Q: What does DFT-HSE06 give for V_N[0] (2-fold site) in tetragonal Cs2N3Br (space group P4/mbm, no. 127) (24-site supercell, all Δμ = 0 relative to the elemental phases)?
A: The E_form is 0.35 eV.

Task: estimate the rVV10 result for CdSn7O8 (space group Pmm2) (remark: without LO-TO splitting).
Answer: maximum zone-center phonon frequency (no LO-TO splitting) 467 1/cm

Task: estimate the BEEF-vdW result for orthorhombic CsYbI3 (001) (space group Pnma, no. 62) (film thickness 12.5 Å) (remark: doubtful: it includes the strain energy of another functional's geometry).
Answer: surface formation energy 0.22 J/m^2

Q: What does DFT-r2SCAN give for monoclinic Au8In3 (space group C2/m, no. 12)?
A: The DOS within ~0.4 eV of EF is 0.259 states/eV per atom.